Calculated properties

monoclinic Ag2HgSiSTe3 (Cm, monoclinic) by SevenNet-0 (machine-learned potential) (remark: without LO-TO splitting) → ω_max(Γ) 510 cm⁻¹